DFT results

| formula | case | functional | remark | minimum energy thermochemically required for the reaction at 0 K [eV] |
|---|---|---|---|---|
| the gas-phase ion-pair formation e⁻ + GeH2(thf) → GeH(thf)⁺ + H⁻ + e⁻ | thf: tetrahydrofuran | r2SCAN-D4//ωB97X-D3(BJ) | not checked against measurements | 8.19 |
| the gas-phase ion-pair formation e⁻ + BFBr → BF⁺ + Br⁻ + e⁻ | - | PBE0-D3(BJ)//ωB97X-D3(BJ) | not checked against measurements | 9.99 |